With HSE06, we obtain for GeB2O5 [P21/c] a net magnetization of 0.00 μB/atom.